Calculated properties

Q: What does r2SCAN+rVV10 give for Pnma LaYO3(001) on F-43m ErNiSb(110)?
A: The work of separation W_sep is 2.03 J m-2, the minimum distance across the interface d_min is 2.09 angstrom and the interface dipole potential step ΔV is -1.10 eV.

Q: What does r2SCAN+rVV10 give for Cr(111) [Im-3m] on an YB4(100) [P4/mbm] substrate?
A: The work of separation W_sep is 3.39 J m-2, the minimum distance across the interface d_min is 2.10 angstrom and the contact potential difference (CPD) is -0.115 eV.

Q: What does r2SCAN+rVV10 give for ZrTe2(0001) [P-3m1] on a CaZn2As2(0001) [P-3m1] substrate (remark: this method failed a lab check: work of separation)?
A: The work of separation W_sep is 0.585 J m-2.

Q: What does r2SCAN+rVV10 give for LaOS(110) [Cmce] on a LaOF(101) [P4/nmm] substrate?
A: The work of separation W_sep is 0.651 J m-2, the minimum distance across the interface d_min is 2.43 angstrom and the interface dipole potential step ΔV is -0.0146 eV.

Q: What does r2SCAN+rVV10 give for ZnSnF6(01-12) [R-3] on an AgCoO2(0001) [P63/mmc] substrate?
A: The work of separation W_sep is 0.673 J m-2, the minimum distance across the interface d_min is 2.46 angstrom and the interface dipole potential step ΔV is 2.06 eV.

Task: estimate the r2SCAN+rVV10 result for SrO2(001) [I4/mmm] on a KYS2(0001) [R-3m] substrate.
Answer: work of separation W_sep 0.216 J m-2, minimum distance across the interface d_min 2.61 angstrom and interface dipole potential step ΔV 0.175 eV

Q: What does r2SCAN+rVV10 give for P-6m2 WN(10-10) on Fd-3m Ge(111), fit 3 (remark: this method failed a lab check: work of separation)?
A: The work of separation W_sep is 1.49 J m-2.

Q: What does r2SCAN+rVV10 give for R-3m KPrS2(0001) on I41/amd TbVO4(100)?
A: The work of separation W_sep is 0.274 J m-2, the minimum distance across the interface d_min is 2.74 angstrom and the interface dipole potential step ΔV is -2.20 eV.

Q: What does r2SCAN+rVV10 give for HoTl(100) [Pm-3m] on a Zr(10-10) [P63/mmc] substrate?
A: The work of separation W_sep is 2.82 J m-2, the minimum distance across the interface d_min is 2.93 angstrom and the contact potential difference (CPD) is -0.389 eV.

Task: estimate the r2SCAN+rVV10 result for Pt(100) [Fm-3m] on a BaO(100) [Fm-3m] substrate (remark: this method failed a lab check: work of separation).
Answer: work of separation W_sep 1.37 J m-2

Task: estimate the r2SCAN+rVV10 result for Te2O5(10-1) [P21] on a MoTe2(0001) [P63/mmc] substrate.
Answer: work of separation W_sep 0.310 J m-2, minimum distance across the interface d_min 3.07 angstrom and interface dipole potential step ΔV 0.511 eV

Task: estimate the r2SCAN+rVV10 result for I-4 Ni3P(101) on Pnma ScAlO3(110) (remark: this method failed a lab check: work of separation).
Answer: work of separation W_sep 1.16 J m-2

Q: What does r2SCAN+rVV10 give for CdZnTe2(001) [P-4m2] [zincblende (100)] on a CsH(100) [Fm-3m] substrate?
A: The work of separation W_sep is 0.710 J m-2, the minimum distance across the interface d_min is 1.66 angstrom and the interface dipole potential step ΔV is 2.69 eV.

Task: estimate the r2SCAN+rVV10 result for I4/mcm Cr5B3(001) on Fm-3m LiBr(100) (remark: this method failed a lab check: work of separation).
Answer: work of separation W_sep 0.854 J m-2

Q: What does r2SCAN+rVV10 give for P-3m1 Ac2O3(0001) on F-43m InP(111)B?
A: The work of separation W_sep is 0.804 J m-2, the minimum distance across the interface d_min is 2.24 angstrom and the interface dipole potential step ΔV is -1.51 eV.

Task: estimate the r2SCAN+rVV10 result for Al(100) [Fm-3m] on a KAuO2(010) [Pmmm] substrate (remark: this method failed a lab check: work of separation).
Answer: work of separation W_sep 0.218 J m-2